First-principles data

compound; symmetry; theory; remark; E_form [eV/atom]
ScGaIn2Sb4; P3m1, #156; MACE-MPA-0+D3(BJ) (machine-learned potential); -; -0.12
Pd3TaTi2Ge3; Amm2, #38; RPBE; doubtful: it includes the strain energy of another functional's geometry; -0.53
Pd4GeSi; P-6m2; MACE-MPA-0 (machine-learned potential); -; -0.47
Mg5Cd3S8; P222; WC; -; -1.21